Calculated properties

crystal, symmetry, method, result
Ca4Pd3Ge, "Pmm2, #25", r²SCAN, mean Bader basin volume V_Bader of Ca 15.1 Å^3; mean Bader basin volume V_Bader of Pd 33.3 Å^3; mean Bader basin volume V_Bader of Ge 32.2 Å^3
Zr3IrPd2, "Cmmm, #65", r²SCAN, real part of the dielectric function at 633 nm -6.7; imaginary part of the dielectric function at 633 nm 13
ordered RaI1.5Br0.5, "C2/m, #12", r²SCAN+rVV10, formation enthalpy -2.1 eV/atom
LaBi2O4Cl, P4/mmm, r²SCAN, electron effective mass m* 0.31 mₑ
ScNiPtAl, "F-43m, #216", r²SCAN, volume 15 Å^3/atom
RaAg4S3, "Cmcm, #63", r²SCAN, n(Ag 4d) per atom summed over filled states 9.8; normalized first moment of the occupied Ag 4d projected density of states about the VBM -4.00 eV; n(S 3p) per atom summed over filled states 5.1; normalized first moment of the occupied S 3p projected density of states about the VBM -2.76 eV
Mg4SiTe6, Cc, HSE06, calculated lowest direct bandgap 1.37 eV; calculated band-gap energy (incl. SOC) 1.28 eV; calculated minimum direct band gap with spin-orbit coupling 1.28 eV
CdInICl2, P21/m, r²SCAN+rVV10, DOS effective mass m_d* of the conduction band 1.6 mₑ; effective density of states in the conduction band at 300 K 4.9e+19 per cm³; energy separation between the two lowest conduction bands 0.35 eV; hole effective mass m_h* 1.3 mₑ; valence-band density-of-states effective mass 2.1 mₑ; 300 K effective density of valence-band states N_V 7.4e+19 per cm³